DFT results

Hf3TiSe6Te2 in P2/m, monoclinic, Sb_Se (next to 3 Hf), 1 of 24 replaced by HSE06+D3(BJ) → density of states within about 0.4 eV of the Fermi level 0.187 states/eV per atom
Ti2PtSi2 in P4/mbm by r2SCAN+SOC → density of states within about 0.4 eV of the Fermi level 0.562 states/eV per atom
Ti5FeN6 in C2/m, monoclinic, neutral V_N (site 2 of 2), 36 atoms/cell by r2SCAN+rVV10 (remark: not the ground state) → density of states within about 0.4 eV of the Fermi level 0.397 states/eV per atom, spin polarisation near the Fermi level -13.45 %, net spin moment of the cell 11.66 μB, largest spin moment on one atom 3.389 μB
HfPd4In3 in I4/mmm, neutral Pd-on-Hf antisite, 32-atom cell by DFT-LDA → density of states within about 0.4 eV of the Fermi level 0.367 states/eV per atom